DFT results

Task: estimate the PBEsol on HSE06 bands+SOC result for SnGeSi₄ (I4̄m2, #119) (-0.75% biaxial strain parallel to (001)) (remark: doubtful).
Answer: electron mobility averaged over all directions at 300 K 886.9 cm² V⁻¹ s⁻¹, average electron mobility in the strained plane at 300 K 829.5 cm² V⁻¹ s⁻¹, electron mobility μ⊥ (perpendicular to the strained plane, T = 300 K) 1001 cm² V⁻¹ s⁻¹, directionally averaged hole mobility at 300 K 5998 cm² V⁻¹ s⁻¹, mean in-plane hole mobility at 300 K (plane of strain) 6316 cm² V⁻¹ s⁻¹ and out-of-plane hole mobility at 300 K (normal to the strain plane) 5362 cm² V⁻¹ s⁻¹

Task: estimate the PBEsol on HSE06 bands+SOC result for GeS2 (P42/nmc) (+2.4% shear strain between [100] and [001]).
Answer: electron mobility averaged over all directions at 300 K 293.8 cm² V⁻¹ s⁻¹

Experiment gives Ga0.75Al0.25N (alloy, amorphous) an electron mobility of 63.1 cm²/(V s) (film, 4.6e+10 carriers per cm³, Hall mobility, undoped, pulsed laser deposited).
Q: What does PBEsol on HSE06 bands+SOC give for ordered Ga₀.₇₅Al₀.₂₅N (I4̄2m, #121) (-3% axial strain in the [001] direction)?
A: The electron mobility averaged over all directions at 300 K is 1187 cm² V⁻¹ s⁻¹, the electron mobility μe in the loading direction at T = 300 K is 1132 cm² V⁻¹ s⁻¹ and the mean electron mobility transverse to the applied stress at 300 K is 1214 cm² V⁻¹ s⁻¹.

Task: estimate the PBEsol on HSE06 bands+SOC result for ordered Mg₀.₅Cd₀.₅O (R3̄m, #166).
Answer: electron mobility averaged over all directions at 300 K 301.7 cm² V⁻¹ s⁻¹, mobility of electrons within the basal plane at T = 300 K 282.0 cm² V⁻¹ s⁻¹, μn (∥ c, T = 300 K) 340.9 cm² V⁻¹ s⁻¹, average electron mobility in the strained plane at 300 K 282.0 cm² V⁻¹ s⁻¹ and electron mobility μ⊥ (perpendicular to the strained plane, T = 300 K) 340.9 cm² V⁻¹ s⁻¹

Q: What does PBEsol on HSE06 bands+SOC give for Y2ScInN4 (I4/mmm)?
A: The electron mobility averaged over all directions at 300 K is 505.1 cm² V⁻¹ s⁻¹, the mobility of electrons within the basal plane at T = 300 K is 417.2 cm² V⁻¹ s⁻¹, the μn (∥ c, T = 300 K) is 680.8 cm² V⁻¹ s⁻¹, the directionally averaged hole mobility at 300 K is 82.66 cm² V⁻¹ s⁻¹, the mobility of holes parallel to the basal plane at T = 300 K is 114.1 cm² V⁻¹ s⁻¹ and the μh along c at 300 K is 19.82 cm² V⁻¹ s⁻¹.

Q: What does PBEsol on HSE06 bands+SOC give for GaAl2P2Sb (I-4m2) (at 4 GPa)?
A: The electron mobility averaged over all directions at 300 K is 505.2 cm² V⁻¹ s⁻¹, the mobility of electrons within the basal plane at T = 300 K is 683.2 cm² V⁻¹ s⁻¹, the μn (∥ c, T = 300 K) is 149.4 cm² V⁻¹ s⁻¹, the directionally averaged hole mobility at 300 K is 724.3 cm² V⁻¹ s⁻¹, the mobility of holes parallel to the basal plane at T = 300 K is 870.5 cm² V⁻¹ s⁻¹ and the μh along c at 300 K is 432.0 cm² V⁻¹ s⁻¹.

Task: estimate the PBEsol on HSE06 bands+SOC result for ScInGa2N4 (P2/m) (+1% uniaxial strain along [001]).
Answer: electron mobility averaged over all directions at 300 K 565.0 cm² V⁻¹ s⁻¹, electron mobility μe in the loading direction at T = 300 K 645.2 cm² V⁻¹ s⁻¹ and mean electron mobility transverse to the applied stress at 300 K 524.9 cm² V⁻¹ s⁻¹

Q: What does PBEsol on HSE06 bands+SOC give for In2STe2 (Imm2)?
A: The electron mobility averaged over all directions at 300 K is 405.9 cm² V⁻¹ s⁻¹.